crystal, symmetry, system, functional, result
MgHg3ZnTe5, Imm2, -, GGA-PBEsol, maximum first-shell Zn–neighbour separation r_max 2.667 Å
ZnSnF6, Pm, -3% biaxial strain in the (100) plane, GGA-PBE, maximum first-shell Zn–neighbour separation r_max 2.078 Å; strain component in the direction normal to (100) 1.003 %
CdZnCl2Br2, Cm, +3% biaxial strain in the (100) plane, r2SCAN+D3(BJ), maximum first-shell Zn–neighbour separation r_max 2.660 Å; strain component in the direction normal to (100) -2.363 %